Within HSEsol, SiB₄Se₄ in I4̄, No. 82 is found to have a static dielectric constant ε0 of 8.6.

MnSiP₅ in P1̄, No. 2 was studied in r²SCAN, where its static dielectric constant ε0 equals 23.2.

β-CrPO₄ was studied in PBEsol+U, where its static dielectric constant ε0 equals 8.2.

Within HSE06+D3, MoSe₂ in R3m, No. 160 is found to have a static dielectric constant ε0 of 13.9. When MoSe2 (2H, P63/mmc) is measured, the static permittivity is 17.8 (in the basal plane, infrared reflectivity).